We ran HSE on rhombohedral LiNiH<sub>3</sub> (space group R-3m, no. 166) and found that its calculated energy gap is 0.00 eV. We ran r²SCAN on tetragonal Ba<sub>2</sub>Au (space group I4/mcm, no. 140) and found that its calculated energy gap is 0.00 eV. We ran HSE on Nb4CoRh3 (space group Fmm2) and found that its calculated energy gap is 0.00 eV. We ran HSEsol on gamma′-Ni<sub>3</sub>Al and found that its calculated energy gap is 0.00 eV. Measurements on it find a band gap of 0 eV (Cu3Au type, a metal, no gap). We ran HSE06+D3 on Mg2VI6 (space group P-31m) and found that its calculated energy gap is 3.89 eV. When rhombohedral Yb<sub>2</sub>Pd<sub>3</sub>Ir (space group R-3m, no. 166) is calculated with HSE (remark: 4f levels left out), the calculated energy gap is 0.00 eV. We ran HSE12s+SOC on orthorhombic MgNiIn(100) surface (space group Pnma, no. 62) (film thickness 12.8 Å) and found that its calculated energy gap is 0.00 eV. We ran HSE on monoclinic BiSbSi<sub>2</sub>O<sub>7</sub> (space group C2, no. 5) and found that its calculated energy gap is 3.35 eV. When monoclinic Ag<sub>4</sub>Cu<sub>3</sub>(100) surface (space group C2/m, no. 12) (film thickness 9.4 Å) is calculated with TM, the calculated energy gap is 0.00 eV. We ran BEEF-vdW on monoclinic Ir<sub>2</sub>Ni<sub>8</sub>Zn (space group C2/m, no. 12) and found that its calculated energy gap is 0.00 eV. We ran HSE on a (100) film of YPd2Au8 (about 7 Å thick (on the ordered crystal's own axes), with Ag for the outermost Au) and found that its calculated energy gap is 0.00 eV. When MgYCuP2 (space group P3m1) is calculated with HSE, the calculated energy gap is 0.89 eV. When an atomically thin sheet of monoclinic MnSnSe<sub>4</sub> (space group P2/m, no. 10) (1-layer-thick film) is calculated with r2SCAN+rVV10, the calculated energy gap is 0.00 eV. When rhombohedral Hf<sub>2</sub>ZnN(11-20) surface (space group R-3m, no. 166) (film thickness 9.6 Å) is calculated with HSE, the calculated energy gap is 0.00 eV. We ran PBEsol+DMFT on tetragonal IrCo(001) surface (space group I4<sub>1</sub>/amd, no. 141) (film thickness 7.4 Å) and found that its calculated energy gap is 0.00 eV. We ran HISS on an atomically thin sheet of monoclinic HfSeTe (space group Cm, no. 8) (1-layer-thick film) and found that its calculated energy gap is 0.66 eV.